Computed values

At the HSE06 on r²SCAN geometries level, an O atom (bonded to 3 In and 1 Ga; 2.18 Å from the defect) at an O vacancy (charge +2; the missing O was bonded to 3 In and 1 Ga; nearest metals In at 2.0 Å, In at 2.1 Å, Ga at 2.3 Å, In at 2.5 Å and Ga at 3.3 Å) in amorphous oxide of In and Ga in the atomic ratio 1:1 (remark: such values missed their lab check; a learned potential made the glass) shows a ¹⁷O quadrupolar coupling constant C_Q of 3.04 MHz.

According to r2SCAN meta-GGA, an O atom (bonded to 3 Ga; 2.59 Å from the defect) at interstitial H (charge -1; as H on metal; nearest metals Ga at 1.9 Å, In at 1.9 Å, Ga at 3.0 Å, Ga at 3.2 Å and Ga at 3.5 Å) in amorphous oxide of In and Ga in the atomic ratio 1:5 (remark: such values missed their lab check; a learned potential made the glass; usually not the lowest form at this charge) has a ¹⁷O quadrupolar coupling constant C_Q of 5.61 MHz and an asymmetry parameter of the nuclear quadrupole interaction of 0.12.

According to r2SCAN meta-GGA, an O atom (bonded to 3 In at 2.06 to 2.10 Å) in a-InGaZnO (In:Ga:Zn = 10:1:1) (quenched sample no. 7, free of defects) (remark: such values missed their lab check; a learned potential made the glass) has a ¹⁷O quadrupolar coupling constant C_Q of 4.64 MHz and an asymmetry parameter of the nuclear quadrupole interaction of 0.87.

At the HSE06 on r²SCAN geometries level, an O atom (bonded to 3 In and 1 Zn; 3.86 Å from the defect) at an O vacancy with one H 3.5 Å away (charge -1; as H on metal; the missing O was bonded to 1 In and 3 Zn; the metals nearest to the vacant site are In at 1.6 Å, Zn at 1.9 Å, Zn at 2.6 Å, Zn at 2.6 Å and Zn at 3.0 Å) in amorphous oxide of In and Zn in the atomic ratio 1:5 (remark: such values missed their lab check; a learned potential made the glass; metals trap two of the electrons, and in HSE06 such forms are almost never as stable as charge +1; includes a lasting rearrangement of the glass) shows a ¹⁷O quadrupolar coupling constant C_Q of 1.95 MHz.

According to r2SCAN meta-GGA, an O atom (bonded to 3 In and 1 Zn; 3.64 Å from the defect) at an O vacancy (charge +2; the missing O was bonded to 2 In and 1 Ga; nearest metals Ga at 2.2 Å, In at 2.3 Å, In at 2.4 Å, Zn at 3.0 Å and In at 3.0 Å) in a-InGaZnO (In:Ga:Zn = 4:1:1) (remark: such values missed their lab check; a learned potential made the glass; includes a lasting rearrangement of the glass) has a ¹⁷O quadrupolar coupling constant C_Q of 3.08 MHz and an asymmetry parameter of the nuclear quadrupole interaction of 0.61.

According to HSE06 on r²SCAN geometries, an O atom (bonded to 2 Ga and 1 Zn at 1.86 to 1.94 Å) in amorphous oxide of Ga and Zn in the atomic ratio 2:1 (quenched sample no. 5, free of defects) (remark: such values missed their lab check; a learned potential made the glass) has a ¹⁷O quadrupolar coupling constant C_Q of 6.12 MHz.

According to HSE06 on r²SCAN geometries, an O atom (bonded to 3 In and 1 Zn; 3.49 Å from the defect) at interstitial H (charge -1; as a hydroxyl; nearest metals Zn at 2.4 Å, Zn at 2.4 Å, Ga at 2.8 Å, In at 2.9 Å and Ga at 3.0 Å) in a-InGaZnO (In:Ga:Zn = 2:1:1) (remark: such values missed their lab check; a learned potential made the glass; it may ionize in a larger cell; metals trap two of the electrons, and in HSE06 such forms are almost never as stable as charge +1) has a ¹⁷O quadrupolar coupling constant C_Q of -0.91 MHz.

According to LAK on r²SCAN geometries, an O atom (bonded to 1 In and 3 Zn; 2.35 Å from the defect) at an O vacancy with one H 2.1 Å away (charge -1; as H on metal; the missing O was bonded to 2 In and 2 Zn; the metals nearest to the vacant site are Zn at 1.7 Å, In at 2.0 Å, Zn at 2.3 Å, In at 2.6 Å and Zn at 2.6 Å) in amorphous oxide of In and Zn in the atomic ratio 1:3 (remark: such values missed their lab check; a learned potential made the glass; it may ionize in a larger cell; metals trap two of the electrons, and in HSE06 such forms are almost never as stable as charge +1) has a ¹⁷O quadrupolar coupling constant C_Q of 2.23 MHz.